DFT results

Calculations on an O vacancy with added 2 F near the interface of SiO2 on the polar faces of 4H-SiC (0.7 Å into a-SiO2 from interface 2 (a-SiO2 on C-face (000-1) 4H-SiC)) with HISS (remark: one site in one model; a metastable level in HSE06; its depth differs with its charge; the same calculation in HSE06 missed its lab check) yield a Fermi level above the 4H-SiC VBM at which charge states 0 and -1 have equal formation energy of 2.99 eV and a Fermi level above the 4H-SiC VBM at which charge states -1 and -2 have equal formation energy of 2.95 eV.